Simulation summary

formula; system; functional; remark; ²⁹Si HFC Axx (principal value of smallest magnitude) [MHz]; ²⁹Si principal hyperfine coupling constant (intermediate in magnitude) [MHz]; ²⁹Si HF tensor principal value Aii (largest in magnitude) [MHz]
silicon; Pt–B defect pair (Pt_Si–B_Si), charge 0, spin 1/2, about C3v symmetry, nucleus: Si with 4 Si at 2.35 to 2.37 Å, 6.14 Å from the atom with the most spin, mean of 3 alike; hybrid DFT (HSE06); the isotropic part lacks core polarization; -17.1; -17.6; -31.2
β-silicon nitride; C–Al defect pair (C_N–Al_Si), charge +1, spin 1/2, on the N site with 3 Si at a mean 1.73 Å, about C1 symmetry, nucleus: Si with 3 N at 1.71 to 1.73 Å and 1 C at 1.93 Å, 1.93 Å from the atom with the most spin, the lower in isotropic coupling's size of 2 such; hybrid DFT (HSE06); the isotropic part lacks core polarization; 2.56; 9.27; 10.3